DFT results

We ran DFT (PBEsol) on SrRh$_2$(10$\bar{1}$0) (P6$_3$/mmc) (9.3 Å film) and found that its work function φ is 2.62 eV. When NbPt$_2$(1 1 0) (Immm) (11.4 Å film) is calculated with DFT (PBEsol), the work function φ is 4.98 eV. We ran r2SCAN meta-GGA on LaTi$_2$Ga$_4$(1 0 0) (I4/mmm) (10.3 Å film) and found that its surface formation energy is 1.43 J/m^2. When In$_6$AlGa$_3$P$_{10}$ (Pm) is calculated with SevenNet-l3i5 (machine-learned potential), the alloy formation enthalpy from the R3m parent compounds In$_3$Al$_2$P$_5$ and In$_3$Ga$_2$P$_5$ is -0.716 meV atom⁻¹. We ran DFT (PBEsol) on sulfur on the bromine site (S$_{\mathrm{Br}}$) in CsScCdBr$_6$ (P312) (1 in 18) and found that its cell spin magnetic moment is 1 μ_B and its maximum spin magnetic moment on a single atom is 0.509 μ_B. We ran HLE17 on a neutral Sc vacancy (site 1 of 2) in Sc2GaAlN4 (Pm) (32-atom cell) and found that its cell spin magnetic moment is 3.002 μ_B and its maximum spin magnetic moment on a single atom is 0.654 μ_B. We ran r2SCAN meta-GGA on CaNiAl(0 1 0) (Pbcm) (15.0 Å film) and found that its near-Fermi-level density of states (DOS, window half-width ≈ 0.2 eV) is 0.524 states/eV per atom. When a neutral sulfur-on-gold antisite defect (S$_{\mathrm{Au}}$) in V$_4$AuC$_2$S (P$\bar{6}$m2) (32-atom cell) is calculated with BEEF-vdW, the near-Fermi-level density of states (DOS, window half-width ≈ 0.4 eV) is 0.697 states/eV per atom.